Simulation summary

formula; symmetry; case; theory; remark; result
iridium; -; vacancy-mediated aluminum diffusion on the iridium sublattice, path: the lowest for long-range travel; r2SCAN; -; migration barrier 2.39 eV
Al adatom on Al-terminated L12 Al3Lu(110); -; ideal cut, lowest-energy termination; RPBE; "the same calculation in r2SCAN missed its lab check on pure metals' adatoms; this ideal face wouldn't be stable in equilibrium"; "migration barrier (along [001]) 0.90 eV; migration barrier (across [001]) 0.76 eV"
the Si vacancy on Mo/Si-terminated A15 Mo3Si(100); -; ideal cut, lowest-energy termination; RPBE; "the same calculation in r2SCAN missed its lab check on pure metals' adatoms; a lower path may exist"; "migration barrier (along the faster of two perpendicular surface axes) 2.49 eV; activation energy of diffusion, formation plus migration (along the faster of two perpendicular surface axes, stoichiometric crystal at 300 °C) 5.23 eV; migration barrier (along the slower of two perpendicular surface axes) 3.72 eV; activation energy of diffusion, formation plus migration (along the slower of two perpendicular surface axes, stoichiometric crystal at 300 °C) 6.46 eV"
diffusion of the Al self-interstitial in bulk CsCl-type RuAl; -; -; RPBE; "not checked against measurements; the defect's lowest form includes an antisite, and might come apart; a path might leave an antisite behind"; migration barrier 0.38 eV
titanium nitride; -; vacancy-mediated arsenic diffusion on the nitrogen sublattice, path: the lowest for long-range travel; RPBE; not checked against measurements; migration barrier 3.12 eV
diffusion of the interstitial O along the coincidence interface of Al3Sc(111) with Ti-terminated TiN(111); -; matched at 1:4 surface cells, rotated by 0°, TiN strained by -3.4% and -3.4%; RPBE; "the same calculation in r2SCAN missed its lab check; an idealized interface"; "migration barrier (along [10-1]) 0.68 eV; migration barrier (along [-12-1]) 0.68 eV; migration barrier in the easiest direction minus the bulk's 0.16 eV; migration barrier in the easiest direction minus the bulk's, plus the segregation energy -0.22 eV"
aluminum nitride; -; vacancy-mediated gallium diffusion on the aluminum sublattice, path: the lowest for long-range travel within one plane, charge -3; r2SCAN; not checked against measurements; migration barrier 2.21 eV
Ta2Si; I4/mcm; Si vacancy; r2SCAN; "this method missed its lab check on diffusion in compounds; a lower path may exist"; "migration barrier (in the basal plane) 6.98 eV; activation energy of diffusion, formation plus migration (in the basal plane, stoichiometric crystal at 300 °C) 9.70 eV"
vacant surface lattice site on (111)-oriented fcc Al; -; in a larger cell of 150 sites, ideal cut; RPBE; the same calculation in r2SCAN missed its lab check on pure metals' adatoms; migration barrier 0.48 eV
AlAu; P2₁/m, no. 11; gold vacancy defect, cell with β = 92°; r2SCAN; "this method missed its lab check on diffusion in compounds; a lower path may exist; the path runs obliquely to this direction"; "migration barrier (across (100)) 1.33 eV; activation energy of diffusion, formation plus migration (across (100), stoichiometric crystal at 300 °C) 2.08 eV; migration barrier (across (001)) 1.33 eV; activation energy of diffusion, formation plus migration (across (001), stoichiometric crystal at 300 °C) 2.08 eV"
tungsten carbide; P6̄m2, no. 187; vacancy-mediated lithium diffusion, on W's site, paired with a vacancy of W; optB86b-vdW on r²SCAN geometries; "not checked against measurements; activation energies built on it missed their lab check"; "migration barrier (within the (001) plane) 2.98 eV; upper bound on the migration barrier (in all three dimensions) 4.06 eV; top of the highest hop in which the guest moves (above the lowest guest-vacancy pair) 0.76 eV"
pentatungsten trisilicide; I4/mcm, no. 140; silicon vacancy defect; PBEsol; the same calculation in r2SCAN missed its lab check on diffusion in compounds; "migration barrier (along c) 1.15 eV; activation energy of diffusion, formation plus migration (along c, stoichiometric crystal at 300 °C) 2.03 eV"
monoclinic hafnium oxide; P2₁/c, no. 14; interstitial tungsten diffusion, path: the lowest for long-range travel along one line, charge +2; PBEsol; "a change of spin could lower the barrier; not checked against measurements"; migration barrier 3.18 eV
diffusion of the Cu self-interstitial along the (112)[1-10] symmetric tilt grain boundary in θ-CuAl2; -; -; PBEsol; "not checked against measurements; may depend on the cell's width"; "migration barrier (along [1-10]) 1.31 eV; migration barrier (along [11-1]) 1.31 eV; migration barrier in the easiest direction minus the bulk's 0.63 eV; migration barrier in the easiest direction minus the bulk's, plus the segregation energy -0.61 eV"
Ru2Al3; I4/mmm; interstitial Al; r2SCAN; "this method missed its lab check on diffusion in compounds; a lower path may exist; uses lower magnetic states in which it wasn't relaxed"; "migration barrier (along c) 1.93 eV; activation energy of diffusion, formation plus migration (along c, stoichiometric crystal at 300 °C) 7.22 eV"
diffusion of the Rh vacancy along the Σ3 (112)[1-10] symmetric tilt grain boundary in CsCl-type RhAl; -; -; PBEsol; not checked against measurements; "migration barrier (along [1-10]) 2.92 eV; migration barrier (along [11-1]) 3.55 eV; migration barrier in the easiest direction minus the bulk's -0.66 eV; migration barrier in the easiest direction minus the bulk's, plus the segregation energy -0.79 eV"
diffusion of the Si self-interstitial along the (114)[1-10] symmetric tilt grain boundary in C11b WSi2; -; -; PBEsol; not checked against measurements; migration barrier (along [1-10]) 0.24 eV
diffusion of the Ti vacancy along the metastable form of the coincidence interface of C54 TiSi2(001) with N-terminated wurtzite AlN(000-1); -; matched at 4:9 surface cells, rotated by 0.1°, AlN strained by 2.5% and 1.9%, with a the shortest axis and c the longest; r2SCAN; "this method missed its lab check; an idealized interface; the clean interface may be only metastable"; "migration barrier (along [110]) 2.53 eV; migration barrier (in the plane, perpendicular to [110]) 2.53 eV; migration barrier in the easiest direction minus the bulk's -1.31 eV; migration barrier in the easiest direction minus the bulk's, plus the segregation energy -3.85 eV"
Zr adatom on CuAl₂-structured Zr₂Si(211) with mixed Si–Zr termination; -; ideal cut, lowest-energy termination; PBEsol; "the same calculation in r2SCAN missed its lab check on pure metals' adatoms; uses lower magnetic states in which it wasn't relaxed; this ideal face wouldn't be stable in equilibrium"; "migration barrier (along [-111]) 1.29 eV; activation energy of diffusion, formation plus migration (along [-111], stoichiometric crystal at 300 °C) 2.28 eV"
PdSi; Pnma; Pd-Si divacancy; PBEsol; "the same calculation in r2SCAN missed its lab check on diffusion in compounds; a lower path may exist"; "migration barrier (along a) 0.84 eV; activation energy of diffusion, formation plus migration (along a, stoichiometric crystal at 300 °C) 2.62 eV; migration barrier (along b) 0.76 eV; activation energy of diffusion, formation plus migration (along b, stoichiometric crystal at 300 °C) 2.55 eV; migration barrier (along c) 0.84 eV; activation energy of diffusion, formation plus migration (along c, stoichiometric crystal at 300 °C) 2.62 eV"
Ni5Al3; Cmmm; Ni on Al's site paired with one Al vacancy, with the a axis shorter than b; r2SCAN; "this method missed its lab check on diffusion in compounds; a lower form of the defect may exist"; "migration barrier (along c) 1.57 eV; activation energy of diffusion, formation plus migration (along c, stoichiometric crystal at 300 °C) 3.60 eV"
cubic indium oxide; -; vacancy-mediated hafnium diffusion on the indium sublattice, path: the lowest for long-range travel, charge -2; PBEsol; not checked against measurements; "migration barrier 2.82 eV; migration volume (positive if pressure raises the barrier) -2.6 Å³; slope of the migration barrier with tensile biaxial strain in the (001) plane (minimum over orientations) -112 meV/%; slope of the migration barrier with tensile biaxial strain in the (001) plane (maximum over orientations) 136 meV/%; slope of the migration barrier with tensile strain under uniaxial stress along [110] (minimum over orientations) -67 meV/%; slope of the migration barrier with tensile strain under uniaxial stress along [110] (maximum over orientations) 105 meV/%"
zinc oxide; -; interstitial carbon diffusion, path: the lowest for long-range travel within one plane, charge +2; HSE06; not checked against measurements; migration barrier 1.26 eV
θ-tantalum nitride; -; vacancy-mediated magnesium diffusion on the tantalum sublattice, path: the lowest for long-range travel within one plane; RPBE; not checked against measurements; "migration barrier 3.12 eV; migration volume (positive if pressure raises the barrier) 0.1 Å³; slope of the migration barrier with tensile biaxial strain in the (001) plane -43 meV/%; slope of the migration barrier with tensile strain under uniaxial stress along [100] (minimum over orientations) -47 meV/%; slope of the migration barrier with tensile strain under uniaxial stress along [100] (maximum over orientations) 39 meV/%"